| compound | symmetry | case | theory | remark | result | experiment |
|---|---|---|---|---|---|---|
| InSc2N3 | P-3m1, No. 164 | -0.5% [0001] uniaxial strain | DD-PBE0 | - | computed E_g 1.76 eV | - |
| SnSTe | P63mc, No. 186 | - | rVV10 | - | cell volume per atom 27.7 Å3/atom | - |
| W2GaC | R3m | - | HSE06 | - | formation energy 0.10 eV per atom | - |
| zinc-blende cadmium(II) sulfide | - | - | r²SCAN+D4 | - | average high-frequency dielectric constant 5.488; polarization-averaged long-wavelength refractive index 2.343; birefringence Δn (n_e − n_o) 0.000 | electronic permittivity = 5.27 (zincblende), refractive index = 2.5 (hawleyite, at 589 nm); CdS (P63mc): size of the birefringence = 0.017 (single crystal, at 1400 nm) |
| zinc-blende Si0.5Ge0.5 | - | +2% biaxial strain parallel to (110), zero out-of-plane strain | GFN1-xTB (tight binding) | - | computed E_g 0.35 eV | Si0.5Ge0.5 (alloy, amorphous): optical gap = 1.43 eV (film, hydrogenated a-Si,Ge:H, about 50 at.% Ge, magnetron sputtered, Tauc plot) |
| Cd3WN4 | I-42m | - | r2SCAN | without LO-TO splitting | highest Γ-point phonon frequency 886 1/cm | - |
| SrPbCu2P2 | P-3m1 | - | MS2 | - | density of states within about 0.2 eV of the Fermi energy 0.272 states/eV per atom | - |
| LaPbO2Cl | I4mm | - | r2SCAN | - | harmonic mean of the directional hole effective masses 1.839 mₑ | - |
| ordered Sn0.25Si0.25Ge0.5 | P3m1, No. 156 | - | r2SCAN | - | cell volume per atom 24.9 Å3/atom | - |
| KRbCl2F2 | Cmcm | - | SevenNet-l3i5 (machine-learned potential) | - | cell volume per atom 25.0 Å3/atom | - |
| Heusler InCu2Sc | Fm-3m, No. 225 | (001) plane strained biaxially by -1% | r²SCAN+D3(BJ)-ATM+SOC | - | density of states within about 0.2 eV of the Fermi energy 0.343 states/eV per atom; mean carrier speed at the Fermi energy 6.189 10⁵ m/s; strain energy per atom 1.330 meV per atom; direction-averaged in-plane stress σ_ip (positive for tension) -1.315 GPa | - |
| SrGeSe2 | Cm, No. 8 | - | LAK | - | cell volume per atom 30.1 Å3/atom | - |
| LaBaO | P4/nmm, No. 129 | - | HSE06 | - | bulk modulus K 22 GPa | - |
| Cu2BaO2 | I41/amd, No. 141 | - | TM | - | computed lowest direct band-gap energy E_dir 1.487 eV | - |
| InCo5 | P-62m, No. 189 | - | r2SCAN | doubtful: the result may have an error that comes from the set-up or the analysis | lowest zone-center optical phonon frequency (negative if imaginary) -173.7 1/cm | - |
| In2LaRbCl6 | R3, No. 146 | - | HSE06 | - | computed lowest direct band-gap energy E_dir 4.702 eV; harmonic mean of the directional hole effective masses 1.945 mₑ; modulus of rigidity (Hill average) 2.88 GPa; modulus of elasticity (Hill average) 7.90 GPa; c11 17.29 GPa; c12 13.10 GPa | - |
| Hf2PbBaO6 | Imm2, No. 44 | - | HSE06 | - | computed E_g 4.85 eV | - |
| stannite Cu2CdSiTe4 | I-42m | -3% uniaxial strain along [100], other dimensions held | PET-MAD-S 1.6 (machine-learned potential) | - | strain energy per atom 5.754 meV per atom; uniaxial stress (tension positive) -2.193 GPa | - |
| GaMoSb | I4mm, No. 107 | - | HSE06 | doubtful: it includes the strain energy of another functional's geometry | formation energy -0.10 eV per atom | - |
| β-Mg2P2O7 | C2/m | - | MACE-MPA-0 (machine-learned potential) | - | formation energy -2.71 eV per atom | - |
| Mn2BaSb2O | P4/mmm, No. 123 | - | HSE06 | - | computed E_g 0.00 eV | - |
| ScIn2AlN4 | R3m | - | PBEsol | doubtful | harmonic mean of the directional hole effective masses 0.608 mₑ | - |
| NiMnTaTi | F-43m, No. 216 | (001) plane strained biaxially by +1% | PBEsol | without LO-TO splitting | highest Γ-point phonon frequency 262 1/cm | - |
| SnMgCl6 | R-3, No. 148 | - | PET-MAD-S 1.6 (machine-learned potential) | - | c44 27.48 GPa; VRH Poisson's ratio 0.205; polycrystalline longitudinal sound velocity 4.431 km s⁻¹; v_t (polycrystal) 2.698 km s⁻¹; Debye temperature Θ_D from the average sound velocity 309.5 K | - |
| 3C-carborundum | F-43m, No. 216 | (111) plane strained biaxially by +0.5% | WC | - | strain energy per atom 0.948 meV per atom; direction-averaged in-plane stress σ_ip (positive for tension) 2.917 GPa | - |
| PbCs2ClI4Br | I4mm, No. 107 | - | BLYP | doubtful: it includes the strain energy of another functional's geometry | formation energy -1.01 eV per atom | - |
| RbKBaSrBr6 | R3 | - | HSE06 | - | computed E_g 5.70 eV | - |
| RhCo3Si8 | Pm-3m, No. 221 | - | MS-B86bl | - | formation energy -0.42 eV per atom | - |
| GaIrLa2Sb | P4/mmm, No. 123 | - | vdW-DF-cx | - | density of states within about 0.2 eV of the Fermi energy 0.511 states/eV per atom | - |
| Al3Ag2Sc | P6/mmm, No. 191 | keeping the ScCu2Al3 lattice | PBEsol | - | density of states within about 0.2 eV of the Fermi energy 0.272 states/eV per atom | - |
| CdCu2Sr2O2S2 | I4/mmm, No. 139 | - | r2SCAN | - | conduction-band effective mass 0.22 mₑ | - |
| ordered ZrS0.25Te1.75 | P3m1, No. 156 | - | rVV10 | - | lowest zone-center optical phonon frequency (negative if imaginary) 10.56 1/cm | - |